Calculated properties

Ta2BC (R-3m) (spin-orbit: if heavy) was studied in the Boltzmann equation for a metal (on r2SCAN's electron-phonon coupling, with PBEsol's spin-orbit correction), where its intrinsic (phonon-limited) resistivity ρ at 300 K equals 21.44 micro-ohm cm, its phonon-limited resistivity at 300 K along the most conductive direction (r2SCAN, with any spin-orbit correction) equals 21.32 micro-ohm cm, its resistivity anisotropy ρ_max/ρ_min (r2SCAN, with any spin-orbit correction) equals 1.02, its r2SCAN electron mean free path at 300 K, including any spin-orbit correction equals 5.2 nm, its τ_Drude (300 K, r2SCAN, SOC-corrected where applicable) equals 6.6 fs and its ρ(300 K) for 8 nm × 8 nm wire (r2SCAN, SOC-corrected where applicable) equals 34.9 micro-ohm cm.
Within phonons alone in r2SCAN, at 300 K, ZrSc₂N₃ (P3̄m1) (spin-orbit: if heavy) is found to have an intrinsic (phonon-limited) resistivity ρ at 300 K of 18.02 micro-ohm cm and a r2SCAN electron mean free path at 300 K, including any spin-orbit correction of 9.7 nm.
AlNbHf₂ (P4/mmm) (spin-orbit: if heavy) was studied in the Boltzmann equation for a metal (on r2SCAN's electron-phonon coupling, with PBEsol's spin-orbit correction), where its intrinsic (phonon-limited) resistivity ρ at 300 K equals 47.34 micro-ohm cm, its phonon-limited resistivity at 300 K along the most conductive direction (r2SCAN, with any spin-orbit correction) equals 35.36 micro-ohm cm, its resistivity anisotropy ρ_max/ρ_min (r2SCAN, with any spin-orbit correction) equals 4.15, its r2SCAN electron mean free path at 300 K, including any spin-orbit correction equals 2.3 nm, its τ_Drude (300 K, r2SCAN, SOC-corrected where applicable) equals 5.1 fs and its ρ(300 K) for 8 nm × 8 nm wire (r2SCAN, SOC-corrected where applicable) equals 43.4 micro-ohm cm.
Within phonons alone in r2SCAN, at 300 K, Zr₈ON₄ (P4̄m2) (spin-orbit: if heavy) is found to have an intrinsic (phonon-limited) resistivity ρ at 300 K of 82.85 micro-ohm cm and a r2SCAN electron mean free path at 300 K, including any spin-orbit correction of 2.5 nm.